Calculated properties

The neutral F<sub>i</sub> defect in cubic IrCs<sub>2</sub>F<sub>6</sub> (space group Fm-3m, no. 225) (36-atom supercell) was studied in r2SCAN, where its density of states within about 0.4 eV of the Fermi energy equals 0.384 states/eV per atom, its spin polarization near E<sub>F</sub> equals -75.20 %, its total magnetization of the cell equals 5 μ_B and its highest spin moment of any atom equals 0.692 μ_B.

Within HSE06, the Hg<sub>Al</sub> defect (next to 4 Cu) in monoclinic Al<sub>5</sub>Cu<sub>3</sub>Co (space group C2, no. 5) (1-in-20 replacement) (remark: doubtful: the cells may be in different spin or electronic states, so their differences needn't come from the stated change) is found to have a density of states within about 0.4 eV of the Fermi energy of 0.277 states/eV per atom, a spin polarization near E<sub>F</sub> of -1.77 %, a total magnetization of the cell of 7.831 μ_B and a highest spin moment of any atom of 2.043 μ_B.

Bi substituting for Al (site 1 of 2) in D022 NbAl3 (1 in 27) was studied in HSE06, where its density of states within about 0.4 eV of the Fermi energy equals 0.192 states/eV per atom.

A neutral Cu vacancy (10-fold site) in Ca2LaCu4Ga2 (space group C2/m) (27-atom cell) was studied in vdW-DF, where its density of states within about 0.4 eV of the Fermi energy equals 0.617 states/eV per atom.

Within HSEsol, trigonal TaHf<sub>2</sub>S<sub>4</sub>Se<sub>2</sub> (space group P3m1, no. 156) is found to have a density of states within about 0.4 eV of the Fermi energy of 0.228 states/eV per atom.

Within HSE06, the Ge<sub>Sb</sub> defect in rhombohedral Ti<sub>2</sub>SbS (space group R3m, no. 160) (1-in-16 replacement) is found to have a density of states within about 0.4 eV of the Fermi energy of 0.484 states/eV per atom.

The Pd<sub>Ru</sub> defect in tetragonal Ir<sub>3</sub>Ru (space group I4/mmm, no. 139) (1-in-8 replacement) was studied in r2SCAN, where its density of states within about 0.4 eV of the Fermi energy equals 0.861 states/eV per atom.

The neutral H<sub>i</sub> defect in orthorhombic PdMg<sub>2</sub>Sr (space group Cmcm, no. 63) (32-atom supercell) was studied in r2SCAN+D3(BJ)-ATM+SOC, where its density of states within about 0.4 eV of the Fermi energy equals 0.506 states/eV per atom.

The neutral Cu<sub>Pd</sub> defect (site 3 of 3) in monoclinic Ga<sub>6</sub>CuPd<sub>5</sub> (space group C2/m, no. 12) (36-atom supercell) was studied in HSE06 (remark: doubtful: the average over energy may be far from the value at the Fermi level itself, and can even change the other way), where its density of states within about 0.4 eV of the Fermi energy equals 0.238 states/eV per atom.

Within r2SCAN, the Pb<sub>Bi</sub> defect in tetragonal Bi<sub>2</sub>AuY (space group P4/mmm, no. 123) (1-in-16 replacement) is found to have a density of states within about 0.4 eV of the Fermi energy of 0.456 states/eV per atom.

orthorhombic Cu<sub>7</sub>Ag (space group Cmmm, no. 65) was studied in r2SCAN+D3(BJ)-ATM, where its density of states within about 0.4 eV of the Fermi energy equals 0.280 states/eV per atom.

Within HSE12, the neutral V<sub>Sr</sub> defect in hexagonal Ag<sub>6</sub>Sr<sub>2</sub>Ba (space group P6/mmm, no. 191) (27-atom supercell) is found to have a density of states within about 0.4 eV of the Fermi energy of 0.311 states/eV per atom.

Within mBEEF, Ta3W2Mo2P7 (space group P3m1) is found to have a density of states within about 0.4 eV of the Fermi energy of 0.345 states/eV per atom.

Se substituting for I in Mo3S3I (space group R-3) (1 in 4) was studied in LDA, where its density of states within about 0.4 eV of the Fermi energy equals 0.600 states/eV per atom.

The Mn<sub>Ti</sub> defect in tetragonal BiMoTi<sub>2</sub> (space group P4/mmm, no. 123) (1-in-16 replacement) was studied in PBEsol, where its density of states within about 0.4 eV of the Fermi energy equals 0.778 states/eV per atom, its spin polarization near E<sub>F</sub> equals 1.96 %, its total magnetization of the cell equals 3.259 μ_B and its highest spin moment of any atom equals 3.107 μ_B.

NiAs-type AlAs (space group P63/mmc) was studied in r2SCAN, where its density of states within about 0.4 eV of the Fermi energy equals 0.196 states/eV per atom.

Within PBEsol, monoclinic WMoTa<sub>2</sub>Si<sub>2</sub>C<sub>6</sub> (space group Cm, no. 8) is found to have a density of states within about 0.4 eV of the Fermi energy of 0.403 states/eV per atom, a polycrystalline shear modulus in the Voigt-Reuss-Hill approximation of 76.54 GPa, an aggregate Young's modulus Y (VRH) of 205.9 GPa, a maximum zone-centre vibrational frequency of the computational cell of 746.8 cm-1, an enthalpy of mixing ΔH<sub>mix</sub> from the P3m1 end members TaMoSiC<sub>3</sub> and TaWSiC<sub>3</sub> of -1.851 meV atom⁻¹ and an isotropic Poisson ratio (VRH) of 0.345.

A neutral Se vacancy (next to 3 V) in PtV2Se6 (space group C2/m) (27-atom cell) was studied in HSE06+D3(BJ), where its density of states within about 0.4 eV of the Fermi energy equals 0.079 states/eV per atom, its spin polarization near E<sub>F</sub> equals 68.92 %, its total magnetization of the cell equals 8 μ_B and its highest spin moment of any atom equals 1.731 μ_B.

cubic CdNi<sub>4</sub>Lu (space group F-43m, no. 216) was studied in BEEF-vdW, where its density of states within about 0.4 eV of the Fermi energy equals 0.846 states/eV per atom.

The neutral Sb<sub>Zr</sub> defect (11-fold site) in trigonal Zr<sub>6</sub>SiSb<sub>2</sub> (space group P31m, no. 157) (27-atom supercell) was studied in PBEsol (remark: doubtful: the average over energy may be far from the value at the Fermi level itself, and can even change the other way), where its density of states within about 0.4 eV of the Fermi energy equals 0.598 states/eV per atom.

Within HSE06, the Ta<sub>W</sub> defect in tetragonal MoW<sub>4</sub>O<sub>12</sub> (space group I4/mmm, no. 139) (1-in-8 replacement) (remark: doubtful: the cells may differ in a second way, such as a distortion that only some of them made, so their differences needn't come from the stated change) is found to have a density of states within about 0.4 eV of the Fermi energy of 0.115 states/eV per atom, a spin polarization near E<sub>F</sub> of 3.27 %, a total magnetization of the cell of 3.766 μ_B and a highest spin moment of any atom of 0.838 μ_B.

Hf5AlSn2 (space group C2/c) was studied in OFR2, where its density of states within about 0.4 eV of the Fermi energy equals 0.820 states/eV per atom.

The I<sub>Se</sub> defect in tetragonal Sc<sub>5</sub>PSe<sub>4</sub> (space group I4/m, no. 87) (1-in-12 replacement) was studied in LDA, where its density of states within about 0.4 eV of the Fermi energy equals 0.535 states/eV per atom.

rhombohedral Ge<sub>7</sub>Sb (space group R3m, no. 160) was studied in r2SCAN (remark: doubtful: the k-mesh, or the interpolation on it, may be too coarse), where its density of states within about 0.4 eV of the Fermi energy equals 0.582 states/eV per atom.